First-principles data

| Crystal | Space group | System | Method | Remark | Result |
|---|---|---|---|---|---|
| DyY2Si6 | R-3m | - | PET-OMat-S (machine-learned potential) | without LO-TO splitting | highest phonon wavenumber at q = 0 (without LO–TO splitting) 398 cm-1 |
| half-Heusler PtHfGe | #216 | +2.4% uniaxial strain along [001] | PET-OMAD-S (machine-learned potential) | - | wavenumber of the lowest-lying optical phonon at the Brillouin zone centre (negative if imaginary) 162.7 cm-1; average lattice thermal conductivity at 300 K 15.72 W m⁻¹ K⁻¹; in-plane (⊥ c) lattice thermal conductivity at 300 K 15.93 W m⁻¹ K⁻¹; c-axis phonon thermal conductivity κ$_{ph}$ at T = 300 K 15.29 W m⁻¹ K⁻¹; average κ$_{L}$ at 300 K (isotopically pure) 16.07 W m⁻¹ K⁻¹ |